| Compound | System | Functional | Remark | Result |
|---|---|---|---|---|
| a C vacancy near the interface of SiO2 on 4H-SiC(11-20) | 0.8 Å into the 4H-SiC from interface 2, at a site bonded to 1 O + 3 Si, Fermi level at the VBM of 4H-SiC, against graphite | HSE | one site in one model; not checked against measurements | formation energy, charge state -1 3.82 eV; formation energy, charge state -2 7.50 eV |
| Ti(CH3NCH2) on the mixed nitrogen/titanium-terminated TiN (100) surface | - | r2SCAN+rVV10//rev-vdW-DF2 | the same calculation in rev-vdW-DF2 missed its lab check | E_f (vs. Ti(s), CH4(g), NH3(g), H2(g)) 2.77 eV |
| fluorine substituting for oxygen in amorphous indium zinc oxide with In:Zn = 1:2 | - | HSE | a learned potential made the glass; not checked against measurements | std. dev. of ΔEr among sites (O vacancy filling, reactant ½F2, charge state +2 to +1, Fermi level at the CB minimum) 0.65 eV |
| elementary step CH3OH* + * → CH2OH* + H* on W(110) | - | optB88-vdW//rev-vdW-DF2 | the same calculation in rev-vdW-DF2 missed its lab check | reaction barrier measured from the adsorbed reactant 0.82 eV; transition-state energy referenced to the vapour-phase reactant -0.11 eV |
| abstraction IrF6(g) + H(g) → IrF5(g) + HF(g) | - | ωB97X-D3(BJ) | spin-contaminated | ΔS‡(298 K, 1 bar) from separated reactants on the triplet surface -78.8 J/(mol K); vibrational zero-point energy of the triplet transition state relative to that of the isolated reactants 2.5 kJ/mol |
| the gas-phase dissociative electron attachment e⁻ + GeOCl → GeO + Cl⁻ | - | r2SCAN-D4//ωB97X-D3(BJ) | not checked against measurements | 0 K thermochemical threshold energy -1.87 eV |
| the reaction CHCHC(O)CHCHC* + O* → CCHCHC(O)CHC* + OH* on Mo(110) | - | RPBE//rev-vdW-DF2 | not checked against measurements | reaction energy with each species adsorbed separately 0.91 eV |
| gas-phase dissociation Ni(N2)⁻ (in loosely held pieces) → Ni⁻ + N2 | - | ωB97M-V//ωB97X-D3(BJ) | not checked against measurements; unsure, as CCSD(T) disagrees; the double hybrid and the other functionals disagree | dissociation energy (T = 0 K) 0.03 eV |